Simulation summary

- rhombohedral Al4C3 (R-3m), element: C, site: C1: BSE on r²SCAN E_CBM − E_peak for the first C K-edge XANES peak (BSE) -2.8 eV, C K-edge linear dichroism 2.56 Mb